Computed values

formula  symmetry  case  theory  remark  result
Cu2PtNi  Pmmm  lattice parameters set to Ru2PtNi values  LDA  doubtful: the average over energy may be far from the value at the Fermi level itself, and can even change the other way  density of states within about 0.2 eV of the Fermi level 1.369 states/eV per atom
Mo3Ru2Cu3  Amm2  -  HSE06  -  density of states within about 0.2 eV of the Fermi level 0.585 states/eV per atom
1T-VSe2  P-3m1  biaxial ε∥ = -0.8%, (0001) plane  MN15-L  -  density of states within about 0.2 eV of the Fermi level 0.441 states/eV per atom; mean Fermi velocity 1.833 10⁵ m/s; spin polarisation near the Fermi level 80.94 %; largest spin moment on one atom 1.583 μB
AlIn2Se2P2  C2/m  -  HSE06  -  density of states within about 0.2 eV of the Fermi level 0.238 states/eV per atom